First-principles data

clean β-Ga2O3(010) surface, surface Ga atom (bonded to 3 O, and to F of the adsorbate; 0.1 Å above the adsorbate-free surface's top heavy atom) beside reacted MoF6 (split into F4Mo (on Ga and O) and 2 × F (on Ga)), coverage 0.73 per nm²; HSE06 ΔSCF on r²SCAN+rVV10 geometries (remark: its lab check passed, but had no case like this; the surface is metastable, as it has a lower form; other products may be lower); XPS chemical shift of Ga 2p3/2 from the substrate component: -0.50 eV
clean monoclinic HfO2(001) surface, Ga atom (bonded to 3 C, and to O of the surface) of intact adsorbed GaEt3, coverage 0.95 per nm²; PBEsol ΔSCF on r²SCAN+rVV10 geometries (remark: not checked against measurements; the surface is metastable, as it has a lower form); gallium 2p3/2 core-level binding-energy shift relative to gas-phase TEG Ga bonded to 3 C: -0.90 eV
bare GaAs(110), surface Ga atom (bonded to 3 As, and to Cl of the adsorbate; 0.4 Å below the adsorbate-free surface's top heavy atom) beside intact adsorbed AlMe2Cl, coverage 0.74 per nm²; r²SCAN ΔSCF on r²SCAN+rVV10 geometries (remark: its lab check passed, but had no case like this); XPS chemical shift of Ga 2p3/2 from the substrate component: 0.14 eV; initial-state term of ΔEB(Ga 2p3/2) relative to the substrate line: -0.17 eV; final-state (screening) contribution to the Ga 2p3/2 binding energy shift from the substrate line: 0.31 eV
bare GaN(10-10), surface Ga atom (bonded to 3 N, and to C of the adsorbate; 0.1 Å above the adsorbate-free surface's top heavy atom; one of 2 alike) beside reacted AlMe3 (split into CH3Al (on Ga and N) and 2 × CH3 (on Ga)), coverage 1.01 per nm²; PBEsol ΔSCF on r²SCAN+rVV10 geometries (remark: its lab check passed, but had no case like this; other products may be lower); XPS chemical shift of Ga 2p3/2 from the substrate component: 0.03 eV